{"formula": "As4Pt4Sr3", "sg": "Pmmm", "xc": "r²SCAN", "density of states at the Fermi level [per eV per atom]": 0.41}
{"formula": "BiLa6Sn2Te3", "sg": "C2/m", "xc": "r2SCAN+rVV10", "density of states at the Fermi level [per eV per atom]": 0.25}